Computed values

In$_4$AlPN$_4$ (space group #44) was studied in MS-PBEl, where its calculated energy gap equals 0.0 eV.
AuGaSnS$_4$ (space group #82) (cell parameters taken from AgGaSnS$_4$) was studied in HSE06, where its calculated energy gap equals 1.8 eV.
Within TASK, BaSr$_3$Sb$_2$O (space group #107) is found to have a calculated energy gap of 1.9 eV.
LuO (space group P63/mmc) was studied in HSE06, where its calculated energy gap equals 0.0 eV.
TaNb2N3 (space group P31m) (on the lattice of TaW2N3) was studied in r²SCAN, where its calculated energy gap equals 0.0 eV.
Within evGW@r2SCAN, GaAl$_2$As$_2$Sb (space group #119) (uniaxial strain ε = +2.25% along [100]) is found to have a calculated energy gap of 1.7 eV.
Within r2SCAN-L, BaFI (space group P-6m2) is found to have a calculated energy gap of 3.9 eV.
Within LDA, CsNaMoCl$_6$ (space group #149) (under biaxial strain of +2.4% in the (0001) plane, other dimensions fixed) is found to have a calculated energy gap of 0.0 eV.